Compound; Symmetry; System; Functional; Result
Ba2IrGe2; No. 12; -; r²SCAN; bulk modulus K 38 GPa
Y2RuIrAl; No. 44; 193Ir Mössbauer spectrum; r²SCAN; Ir IS vs. Ir metal 1.68 mm/s
CoPdBr4; No. 15; -; r²SCAN+U+rVV10; "per-atom electron population of the occupied Co(3d) states 7.3; occupied Co 3d band centre relative to the VBM -3.88 eV; per-atom electron population of the occupied Pd(4d) states 8.9; occupied Pd 4d band centre relative to the VBM -1.83 eV; per-atom electron population of the occupied Br(4p) states 5.4; occupied Br 4p band centre relative to the VBM -2.67 eV"
ScVIr2Sb2; Pmn21; -; r²SCAN; total magnetic moment per atom 0.00 Bohr magnetons per atom